Sr2ScO3F (P4/nmm), (1 0 1) facet, terminated by O (out of ScO), with Sc (out of ScO) and OF beneath, from the bulk band edges by r2SCAN => conduction band minimum below the vacuum level 0.46 eV
calcium fluoride (CaF2) (Fm-3m), oxygen substitutional on fluorine complexed with a fluorine self-interstitial by r2SCAN (remark: O_F–F_i(-2) is lower with its parts further apart) => complex binding energy for O_F′ + F_i′ -> (O_F-F_i)′′ (positive means attraction) -0.45 eV
zinc-blende AlAs (F-43m), Te on As's site next to a vacancy of As by HSE06 (remark: Te_As–v_As can rearrange into a lower defect; shallow levels aren't counted) => max. stable charge state 2 e
Ba3TiS5 (I4/mcm), barium self-interstitial by r²SCAN+rVV10 with HSE06 band edges (remark: further charges may be stable) => number of unpaired electrons in the +2 charge state 0.00, number of unpaired electrons in the +1 charge state 1
bixbyite indium(III) oxide, tungsten substitutional on indium complexed with an indium-site vacancy by HSE06 (remark: the host may rearrange around W_In–v_In(+3)) => metastable (+3/+2) CTL above the VBM 1.41 eV, metastable (+3/+2) CTL below the CBM 1.19 eV
Rb2CuBr2Cl2 (Cmce), (1 0 0) facet, Br-terminated, with Rb beneath by r²SCAN+rVV10 => Δz of surface Br (positive away from the slab center) 0.01 Å
rutile SnO2 (P42/mnm), Al on Sn's site next to F on O's site by HSE06 => μ_spin(q = +1) 1 μB, μ_spin(q = 0) 0 μB
O-form diphosphorus pentoxide, (0 1 0) facet, O-terminated, with P beneath by r2SCAN => E_surf 1.05 J/m²
ZnCoPdO4 (Imma), (0 1 1) facet, terminated by a half layer of Pd, with Zn beneath, from the bulk band edges by r2SCAN => valence band maximum below the vacuum level 4.83 eV
FeZn13 (C2/m), (1 0 0) facet, Zn-terminated, with 2 Zn beneath by r2SCAN => vacuum work function 4.39 eV
Ca3Ni4Si4 (I-43m), (2 1 1) facet, CaNiSi-terminated, with 2 Ni beneath by r2SCAN => vacuum work function 3.01 eV
Hg(OH)F (P212121), (001) surface, ending in Hg over OHF by r2SCAN => scalar surface stress ½ Tr f (positive if tensile) 0.6 N/m
InSiTe (R-3m), (0001) facet, Te-terminated, with In beneath by r²SCAN+rVV10 => Δz of surface Te (positive away from the slab center) 0.00 Å
NiAs-type manganese bismuth, (11-22) facet, terminated by a half layer of Mn, with Bi beneath by r2SCAN => vacuum work function 4.19 eV
Ba8Pd3Au (R-3m) by r²SCAN+rVV10 => layer thickness between outermost atomic planes 3.37 Å, layer strain upon isolation from the bulk 0.2 %, interlayer distance in the bulk crystal 7.26 Å, shortest interatomic distance between layers 4.62 Å
molybdenite (molybdenum disulphide) (P63/mmc), carbon substitutional on sulfur complexed with a tungsten substitutional on molybdenum by HSE06 => μ_spin(q = 0) 0 μB, μ_spin(q = -1) 1 μB
rorisite (CaClF) (P4/nmm), (001) surface, ending in Cl over Ca, from the bulk band edges by HSE06 => conduction band minimum below the vacuum level 1.73 eV
ZnGaAlTe4 (I-4), (1 1 0) facet, terminated by a half layer of GaTe2, with Te beneath, from the bulk band edges by HSE06 => conduction band minimum below the vacuum level 4.15 eV
strontium ferromolybdate (Sr2FeMoO6) (Fm-3m), (3 3 1) facet, terminated by 2 O (out of SrO3), with SrO (out of SrO3) and Mo beneath and, on the other side, terminated by 2 O (out of SrO3), with Fe, SrO (out of SrO3) and Mo beneath by r2SCAN => averaged surface energy E_surf 1.16 J/m², average isotropic surface stress (positive = tensile) 0.0 N/m
Na2PtH6 (Fm-3m), cadmium substitutional on sodium, assuming phase equilibrium with the bulk decomposition products by r²SCAN with HSE06 band edges (remark: further charges may be stable) => energy of formation for net charge +1 with the electron chemical potential at the VBM -1.07 eV, energy of formation for net charge 0 with the electron chemical potential at the VBM 2.57 eV, energy of formation for net charge -1 with the electron chemical potential at the VBM 7.97 eV
Al2GeSe (I-42d), antisite germanium on the selenium sublattice by HSE06 => (0/−1) CTL above the VBM 0.67 eV, (0/−1) CTL below the CBM 1.14 eV, (−1/−2) CTL above the VBM 1.04 eV, (−1/−2) CTL below the CBM 0.77 eV
strontium germanate (SrGeO3) (P21/c), (0 0 1) facet, SrO-terminated, with O beneath, from the bulk band edges by r2SCAN => conduction band minimum below the vacuum level 1.53 eV
ZrCrSi2 (Pbam), (1 1 0) facet, terminated by 2 Si, with 2 Zr beneath by r2SCAN => vacuum work function 3.94 eV
α-YSF (P4/nmm), (001) surface, ending in S over Y, from the bulk band edges by r2SCAN => valence band maximum below the vacuum level 6.90 eV
ilmenite-type LiNbO3 (R-3), C on O's site by r²SCAN with HSE06 band edges => (+4/+3) CTL above the VBM 3.43 eV, (+4/+3) CTL below the CBM 2.07 eV
AgNi(CO3)2 (C2/c), (110) surface, ending in half a plane of O over half a plane of O and C, from the bulk band edges by r²SCAN+U => conduction band minimum below the vacuum level 6.53 eV
aluminum monoselenide (AlSe) (C2/m) by HSE06 => calculated E_g (1L) 2.77 eV
Ba4Ru3O10 (Cmce), neutral oxygen-site vacancy, 8f position, fractional coordinates 0, 0.23, 0.35, oxygen-rich environment by r2SCAN => unrelaxed formation energy E_f 3.99 eV, change in total magnetization 0.0 μB
Zn2GeAs3 (Cc), (010) surface, ending in half a plane of Zn2As2 over ZnGeAs2 by r2SCAN => E_surf 0.75 J/m²
HfZrO4 (I41md), (211) surface, ending in O over Zr, O, O and Zr, from the bulk band edges by HSE06 => valence band maximum below the vacuum level 7.54 eV
SrAu2Al (Pnma), (1 0 1) facet, Sr-terminated, with Au beneath by r2SCAN => scalar surface stress ½ Tr f (positive if tensile) 0.4 N/m
Li6NBr3 (Ibca), promethium substitutional on lithium, 16f (0.18, 0.14, 0.69), growth conditions giving the lowest defect formation energy by r²SCAN with HSE06 band edges => defect formation energy at mid-gap 1.40 eV